Computed values

When a dilute Sn solute in Ir2B in P63/mmc is calculated with r2SCAN, the ΔH_sol(Sn on Ir site) is 1.13 eV, the enthalpy of solution of Sn substituting for Ir at the solubility limit is 1.74 eV and the Sn_Ir defect relaxation volume ΔV_rel is 5.9 Å3.